Computed values

| crystal | system | method | remark | mean Bader charge on 2 O atoms at 3.0 Å from the defect centre [e] | mean Bader charge on 2 O atoms at 3.2 Å from the defect centre [e] | mean Bader charge on 2 O atoms at 3.6 Å from the defect centre [e] | QTAIM charge of a single O atom 3.8 Å away from the defect centre [e] | QTAIM charge of a single Hf atom 3.8 Å away from the defect centre [e] | QTAIM charge of a single Hf atom 4.0 Å away from the defect centre [e] |
|---|---|---|---|---|---|---|---|---|---|
| m-HfO<sub>2</sub> | vacancy–Sn defect pair (VO–SnHf), charge -2, on the O site with 3 Hf at 2.04 to 2.14 Å | r2SCAN | the vacancy's electrons may be shared out unevenly | -1.31 | -1.38 | -1.32 | -1.36 | 2.61 | 2.64 |